Task: estimate the WC result for monoclinic Cd₂Mg₂Se₃Te (space group Pm).
Answer: electron effective mass 0.12 m_e

Q: What does PBEsol give for monoclinic Mg₆SeTe₅ (space group C2/m) (+2.4% shear strain between [001] and [010]) (remark: doubtful)?
A: The electron effective mass is 0.23 m_e.

Q: What does PBEsol give for tetragonal Li₂Rb₂SeTe (space group P4mm)?
A: The electron effective mass is 0.25 m_e.

Q: What does r2SCAN give for monoclinic Ca₂O₈SnTi₂ (space group C2/m) (-1.5% uniaxial strain along [001]) (remark: doubtful)?
A: The electron effective mass is 2.31 m_e.

Task: estimate the r2SCAN result for monoclinic AgAlMgSe₃ (space group Cc).
Answer: electron effective mass 0.18 m_e

Task: estimate the LDA result for rhombohedral HNbSSe (space group R3m).
Answer: electron effective mass 0.65 m_e

Task: estimate the PBEsol result for triclinic InPS₂Se₂ (space group P1) (remark: doubtful).
Answer: electron effective mass 1.13 m_e

Task: estimate the r2SCAN+D3(BJ) result for monoclinic Br (space group C2/m) (remark: doubtful).
Answer: electron effective mass 0.45 m_e

Task: estimate the HSE06+D3 result for triclinic C₄H₁₆B₅NO₁₁ (space group P1) (-1.5% biaxial strain in the (001) plane).
Answer: electron effective mass 0.72 m_e

Q: What does r2SCAN+D3(BJ) give for orthorhombic CCl₂F₃I (space group Cmce) (remark: doubtful)?
A: The electron effective mass is 3.36 m_e.

Task: estimate the PBEsol result for orthorhombic Ge₂HfO₈Si (space group Pmmm) (on the lattice of Ge2TiSiO8).
Answer: electron effective mass 0.50 m_e

Task: estimate the optB88-vdW result for post-perovskite MgGeO3 (space group Cmcm) (+1% biaxial strain in the (001) plane, other dimensions held).
Answer: electron effective mass 0.28 m_e

Q: What does r2SCAN give for monoclinic CrF₆GaIn (space group C2) (remark: doubtful: two programs disagree under PBEsol)?
A: The electron effective mass is 1.85 m_e.

Q: What does PBEsol+D3(BJ) give for CsRbSnF6 (space group P312) (remark: doubtful: it relaxed to a cell whose proportions differ from the given one's by over 8%)?
A: The electron effective mass is 0.72 m_e.

Task: estimate the r2SCAN result for trigonal MgPb₅Se₃Te₃ (space group P3m1).
Answer: electron effective mass 0.23 m_e

Task: estimate the r2SCAN result for orthorhombic Al₂Ga₅N₇ (space group Imm2) (Imm2 order with 29% unlike pairs).
Answer: electron effective mass 0.22 m_e